Calculated properties

With r2SCAN, we obtain for interstitial Ni in wurtzite GaN [P63mc] (charge 0) (remark: such values missed their lab check, which had only other elements) an initial-state ΔBE(Ga 2p) vs. defect-free crystal (single atom at r = 3.6 Å from defect center) of -0.15 eV and an initial-state ΔBE(Ga 2p) vs. defect-free crystal (single atom at r = 3.8 Å from defect center) of 0.11 eV.